Formula  Symmetry  Functional  Remark  E_form [eV/atom]
Mg3Ca2SrO6  C2/m, No. 12  vdW-DF-cx  doubtful: it includes the strain energy of another functional's geometry  -3.0
Mg2Zn3S5  I-4m2  GGA-PBEsol  -  -1.1
ZrRb2Cl4Br2  C2/m, No. 12  optPBE-vdW  doubtful: it includes the strain energy of another functional's geometry  -2.1
V4ZnC2S  P-6m2  DFT-LDA  doubtful: it includes the strain energy of another functional's geometry  -0.7
Zr3TiW2Si4  Amm2  r²SCAN+rVV10  doubtful: it includes the strain energy of another functional's geometry  -0.7
Al4GaAs3Sb2  I-4m2, No. 119  r²SCAN+D3(BJ)-ATM+SOC  doubtful: it includes the strain energy of another functional's geometry  -0.4
In3RhIr2Mg3  P-62m, No. 189  SevenNet-0 (machine-learned potential)  -  -0.4
FeV3Ti2  R-3m, No. 166  r²SCAN  -  -0.1
At2Br5Cl  Cm, No. 8  PET-MAD-S 1.6+D3(BJ) (machine-learned potential)  -  -0.4
RhKSe2  P-3m1, No. 164  LAK  doubtful: it includes the strain energy of another functional's geometry  -0.9
Pt3Al3Nb2  Pmmn, No. 59  BEEF-vdW  -  -0.6
Hg2Cd2STe3  R3m, No. 160  SCAN+rVV10  doubtful: it includes the strain energy of another functional's geometry  -0.3